DFT results

When La2Co2NiPtAs4 (space group C222) is calculated with MACE-MPA-0 (machine-learned potential), the Debye temperature Θ<sub>D</sub> from the average sound velocity is 241.8 K.
We ran HSE06 on Al4PAsSb2 (space group R3m) and found that its theoretical band gap is 1.21 eV.
When Ga<sub>4</sub>GeO<sub>4</sub> (space group #82) is calculated with PBEsol (remark: doubtful), the low-frequency dielectric constant is 11.5.
When Ga<sub>8</sub>AsN<sub>7</sub> (space group #156) is calculated with HSE06 (remark: doubtful: it includes the strain energy of another functional's geometry), the E<sub>mix</sub> (ref. GaN and GaAs, both P63mc) is 174.8 meV atom⁻¹.
When PbCdS<sub>2</sub> (space group #166) is calculated with r2SCAN, the formation energy from the elements is -0.70 eV per atom.
In the lab, VN (NaCl type, Fm-3m) shows a shear modulus of 142 GPa. In the lab, VN (cubic, Fm-3m) shows a Young's modulus of 380 GPa (298 K). When WC-type VN (space group P-6m2) is calculated with PBEsol, the DOS within ~0.4 eV of E<sub>F</sub> is 0.244 states/eV per atom, the Voigt–Reuss–Hill shear modulus is 279.7 GPa, the Young's modulus E in the Hill approximation is 667.6 GPa, the c<sub>11</sub> is 668.8 GPa, the c<sub>12</sub> is 207.7 GPa and the c<sub>13</sub> is 145.4 GPa.
We ran LDA on CdPb2SnTe4 (space group P2/m) and found that its formation energy from the elements is -0.32 eV per atom.
When Heusler ScPd2Sn (space group Fm-3m) (+1% uniaxial strain along [001]) is calculated with PBEsol, the ρ<sub>0λ</sub> within the basal plane is 14.30 10⁻¹⁶ Ω m², the out-of-plane (c-axis) ρλ product is 13.85 10⁻¹⁶ Ω m², the strain energy per atom is 0.210 meV atom⁻¹ and the uniaxial tensile stress (negative in compression) is 0.386 GPa.
We ran PBEsol on BaCaAs<sub>2</sub> (space group #187) and found that its lowest zone-center optical phonon frequency (negative if imaginary) is 93.84 cm^-1.
When Ir<sub>4</sub>Sb<sub>4</sub>Se<sub>3</sub>S (space group #146) (in the Ir<sub>4</sub>Bi<sub>4</sub>Se<sub>3</sub>S lattice) is calculated with PET-OMAD-S (machine-learned potential), the lowest zone-center optical phonon frequency (negative if imaginary) is 93.20 cm^-1.
We ran GAM on AlSbSiS (space group #156) (remark: doubtful) and found that its average ε<sub>∞</sub> is 8.000 and its directionally averaged long-wavelength refractive index is 2.828.
We ran PET-OMAD-S (machine-learned potential) on Nb5Si (space group Cmmm) and found that its formation energy from the elements is -0.21 eV per atom.
We ran PBEsol on cubic ErCu4Zn (space group F-43m, No. 216) (in the ScCu4Zn lattice) and found that its average nearest-neighbor distance is 2.542 Å and its average Er-site bond length (16 nearest neighbors) is 2.867 Å.
When In<sub>4</sub>AlP<sub>5</sub> (space group #160) is calculated with BLYP+D3(BJ), the hole effective mass m<sub>h</sub>* harmonically averaged over directions is 0.182 m_0.
We ran PBEsol on Y<sub>2</sub>Ir<sub>2</sub>In (space group #71) (+1.5% equibiaxial strain in (100)) and found that its DOS within ~0.2 eV of E<sub>F</sub> is 0.668 states/eV per atom, its strain energy per atom is 4.658 meV atom⁻¹ and its half-trace of the in-plane stress tensor (compression negative) is 2.209 GPa.
When Ba<sub>2</sub>AgAsO<sub>6</sub> (space group #87) is calculated with PBEsol, the Debye temperature Θ<sub>D</sub> from the average sound velocity is 329.6 K.
We ran r2SCAN on CGe2Si7 (space group R3m) and found that its theoretical band gap is 0.00 eV.
When CsVOBrCl<sub>3</sub> (space group #1) is calculated with HSE06, the theoretical band gap is 2.19 eV.
When full-Heusler TaFe<sub>2</sub>Al (space group #225) (+1.6% equibiaxial strain in (110)) is calculated with HSE12s, the theoretical band gap is 1.61 eV.
When V2CAsP (space group P2/m) is calculated with LDA (remark: doubtful: the cell and its end members may not have kept one structure), the E<sub>mix</sub> (ref. V<sub>2</sub>CAs<sub>2</sub> and V<sub>2</sub>CP<sub>2</sub>, both R-3m) is 19.86 meV atom⁻¹.
When CsLuInF<sub>7</sub> (space group #38) is calculated with PBEsol, the Debye temperature Θ<sub>D</sub> from the average sound velocity is 319.9 K.
We ran HSE06+D3 on CaAl2S4 (space group R-3m) (+3% shear strain between [1-100] and [0001]) and found that its lowest zone-center optical phonon frequency (negative if imaginary) is 52.23 cm^-1.
When Ti<sub>4</sub>TaIr<sub>3</sub> (space group #139) is calculated with LAK, the theoretical band gap is 0.00 eV.
When In<sub>2</sub>Al<sub>3</sub>GaP<sub>4</sub>Sb<sub>2</sub> (space group #8) is calculated with HSE06, the atomic volume is 24.9 A^3/atom.